Calculated properties

HSE06 gives Hg on C's site in C (space group Fd-3m) (charge 0, spin 1, about C2v symmetry, nucleus: C with 3 C at 1.49 to 1.50 Å and 1 Hg at 1.96 Å, with the most spin, mean of 2 alike) a principal ¹³C hyperfine coupling constant of smallest magnitude of 4.29 MHz, a middle principal component of the carbon-13 HFC tensor (ordered by magnitude) of 5.85 MHz, a principal ¹³C hyperfine coupling constant of largest magnitude of 83.5 MHz and a core-polarization correction to the ¹³C Fermi-contact hyperfine coupling of -32.3 MHz.